Computed values

According to GGA-PBEsol, Cu<sub>5</sub>Co<sub>3</sub>PtNi in P4mm has a crystal density of 10.83 g/cc, an average nearest-neighbor distance ⟨d<sub>NN</sub>⟩ of 2.494 Å, a cell length a of 2.550 Å, a lattice constant c of 17.65 Å and a first-shell ⟨d⟩ at the Cu site of 2.590 Å.

At the HSEsol level, Mn<sub>6</sub>GaGe in P4/mmm (+2% (100) biaxial strain) shows a theoretical bandgap of 0.0 eV.